reaction H2* → 2 H* on Si-terminated CoSi2(111) precovered with 10.8 H per nm², 1.12 nm² cell; optB88-vdW//rev-vdW-DF2 (remark: not checked against measurements); reaction energy with each species adsorbed separately -0.55 eV